1. TeSe3O8 [C2]: HSE06+BSE exciton binding energy (lowest direct state) 0.651 eV, EX (lowest bright state) 3.412 eV, real part of the complex refractive index at 589 nm with excitonic effects 2.527
2. GeH₃Br [Cmc2₁, #36]: HSE06+BSE exciton binding energy (lowest direct state) 1.668 eV, EX (lowest bright state) 3.846 eV, real part of the complex refractive index at 589 nm with excitonic effects 1.896
3. CH₃SiNO [Pnma, #62], biaxially strained by +2% in the (001) plane, cell otherwise fixed: HSE06+BSE exciton binding energy (lowest direct state) 3.050 eV, EX (lowest bright state) 6.091 eV, real part of the complex refractive index at 589 nm with excitonic effects 1.654
4. MgAl2O4 [Cmcm]: G0W0+BSE exciton binding energy (lowest direct state) 0.605 eV, EX (lowest bright state) 7.611 eV, real part of the complex refractive index at 589 nm with excitonic effects 1.703; vs observed: MgAl2O4 (spinel, Fd-3m): refractive index = 1.723 (at 589 nm, approximate value)